Calculated properties

With DFT-r2SCAN, we obtain for Ir2Pt7 [P-31m] a bulk elastic modulus of 294 GPa.
Calculations on Co5GaAl4 [P4/mmm, tetragonal] with DFT-HSE06 yield a bulk elastic modulus of 205 GPa.
Calculations on Ti2N2Se [P6_3/mmc, hexagonal] (on the lattice of Hf2N2Se) with DFT-r2SCAN yield a bulk elastic modulus of 68 GPa.
With PET-OMat-S (machine-learned potential), we obtain for Sn4S6SeTe [R3m] a bulk elastic modulus of 35 GPa.
With HSE06+D3, we obtain for CS2 [Pa-3, cubic] a bulk elastic modulus of 3 GPa.
Calculations on NaNbTe2 [P-6m2, hexagonal] with HISS+SOC yield a bulk elastic modulus of 53 GPa.
With PET-OMat-S (machine-learned potential), we obtain for Fe2Co3Pt [P-3m1, trigonal] a bulk elastic modulus of 181 GPa.
With DFT-r2SCAN, we obtain for CaPb2Te2Se [Immm] a bulk elastic modulus of 44 GPa.